Simulation summary

Task: estimate the AM05+SOC result for MgTi2Ir (Fm-3m) (on the lattice of MgSc2Ir).
Answer: calculated band gap 0.00 eV

Q: What does DFT-HSE06 give for Ta3Pd (Pm-3n)?
A: The formation energy is -0.21 eV/atom.

Q: What does DFT-HSE06 give for CaTiPt2Sn (I-4m2)?
A: The density of states within about 0.2 eV of the Fermi level is 0.573 states/eV per atom.

Task: estimate the DFT-r2SCAN result for BaSr2In3Sn3H3 (R3).
Answer: formation energy -0.52 eV/atom